First-principles data

- ilmenite-type sodium manganese trichloride, (10-11) facet, 16.2 Å film: HSE12s calculated band gap 5.23 eV
- barium silver vanadium telluride BaAgVTe₃ (No. 11), (010) facet, 8.5 Å film: HISS magnetic moment 0.33 μB/atom
- Tl₅F₃Br₂ (No. 12), (010) facet, 6.4 Å film: DFT-PBEsol calculated smallest direct gap 2.343 eV
- Li₈S₃O (No. 221): AM05 (remark: doubtful: the cell and its end members may not have kept one structure) energy of mixing from Li2S and Li2O in the Fm-3m structure 77.91 meV/atom